{"formula": "rhombohedral Ge₃Si₃N₈", "sg": "R3, #146", "xc": "r2SCAN", "a-axis length [Å]": 9.365, "c [Å]": 5.750}
{"formula": "TaNb4Mo5", "sg": "P4/mmm", "case": "neutral Ta-on-Mo antisite (site 3 of 3), 40-atom cell, from the pure elements", "xc": "r2SCAN+SOC", "E_form [eV]": 0.27}
{"formula": "(101̄0)-oriented trigonal HgBi₂ surface", "sg": "P3̄m1, #164", "case": "11.7-Å-thick slab", "xc": "HISS+SOC", "remark": "doubtful: it includes the strain energy of another functional's geometry", "surface energy [J/m²]": 0.29}
{"formula": "MgZr2Pt", "sg": "P4mm", "case": "(110) surface, 7.0 Å film", "xc": "mBEEF", "remark": "doubtful: it includes the strain energy of another functional's geometry", "surface energy [J/m²]": 1.51}
{"formula": "trigonal GaSiO₃", "sg": "P3̄1m, #162", "xc": "M06-2X", "calculated band gap [eV]": 7.55}
{"formula": "epsilon carbide (Fe₃C)", "case": "neutral O in an interstitial position, 24-atom cell, chemical potentials of the pure elements", "xc": "MS-B86bl", "remark": "doubtful: it includes the strain energy of another functional's geometry", "E_form [eV]": -0.23}
{"formula": "MnCoSi2", "sg": "P4/mmm", "case": "neutral Co-on-Mn antisite, 32-atom cell", "xc": "WC", "electronic density of states near the Fermi level (within about 0.4 eV) [states/eV per atom]": 0.446}
{"formula": "rhombohedral Zr₂VSe₆", "sg": "R3̄, #148", "case": "2D sheet, thickness 1 layer", "xc": "rVV10", "electronic density of states near the Fermi level (within about 0.2 eV) [states/eV per atom]": 0.566, "spin polarisation near the Fermi level [%]": 84.92, "maximum local spin moment [μ_B]": 1.245}
{"formula": "orthorhombic rubidium bisulfide (RbHS)", "sg": "Cmcm, #63", "case": "(100) surface plane, 12.2-Å-thick slab", "xc": "PET-OMAD-S (machine-learned potential)", "surface energy [J/m²]": 0.18}
{"formula": "trigonal RbPbSbCl₆", "sg": "P312, #149", "case": "neutral antisite Pb on the Cl sublattice, 27-atom cell, chemical potentials of the pure elements", "xc": "PBEsol", "E_form [eV]": 2.63}
{"formula": "tetragonal BaZnIn₃", "sg": "I4mm, #107", "xc": "MS-PBEl", "electronic density of states near the Fermi level (within about 0.4 eV) [states/eV per atom]": 0.362}
{"formula": "monoclinic Mo₄Pd₃Pt₅", "sg": "C2, #5", "xc": "vdW-DF-C09", "electronic density of states near the Fermi level (within about 0.4 eV) [states/eV per atom]": 0.636}
{"formula": "LaPtGe3", "sg": "P2/m", "case": "(100) surface, 12.7 Å film", "xc": "HSE06", "work function [eV]": 4.13}
{"formula": "orthorhombic InPb₂I₅", "sg": "Fmmm, #69", "case": "neutral Pb vacancy defect (site 2 of 2), supercell size: 32 atoms", "xc": "r2SCAN", "mean outward NN displacement Δr around the defect [Å]": -0.006, "largest host-atom relaxation distance [Å]": 0.836}
{"formula": "A15 Mo₃Sn", "case": "substitutional Lu impurity at the Sn site, 1 in every 8 substituted", "xc": "r2SCAN+SOC", "electronic density of states near the Fermi level (within about 0.4 eV) [states/eV per atom]": 0.554}
{"formula": "(010)-oriented orthorhombic Y₇Pd₂Se₂ surface", "sg": "Imm2, #44", "case": "22.7-Å-thick slab", "xc": "r2SCAN", "work function [eV]": 3.60}